Calculated properties

Q: What does r2SCAN meta-GGA give for TmTh2Pt2AgSn3 (P3m1, no. 156)?
A: The lightest principal electron mass is 0.42 m_0, the heaviest principal electron mass is 0.50 m_0, the splitting between the lowest and next conduction bands at the conduction band minimum is 0.60 eV, the minimum interband spacing to the next-higher band over near-edge electron states is 0.47 eV, the magnitude of the exchange splitting of the conduction band edge is 0.00 eV and the effective hole mass m_h* along the direction of smallest mass is 0.32 m_0.

Task: estimate the r2SCAN+rVV10 result for GaAlSi2As2 (P6_3mc, no. 186).
Answer: lightest principal electron mass 0.28 m_0, heaviest principal electron mass 1.11 m_0, splitting between the lowest and next conduction bands at the conduction band minimum 0.10 eV, minimum interband spacing to the next-higher band over near-edge electron states 0.00 eV, magnitude of the exchange splitting of the conduction band edge 0.00 eV and effective hole mass m_h* along the direction of smallest mass 0.58 m_0

Q: What does r2SCAN meta-GGA give for TiSnO3 (P-31c, no. 163)?
A: The lightest principal electron mass is 2.19 m_0, the heaviest principal electron mass is 2.50 m_0, the splitting between the lowest and next conduction bands at the conduction band minimum is 0.09 eV, the minimum interband spacing to the next-higher band over near-edge electron states is 0.00 eV, the magnitude of the exchange splitting of the conduction band edge is 0.00 eV and the effective hole mass m_h* along the direction of smallest mass is 0.50 m_0.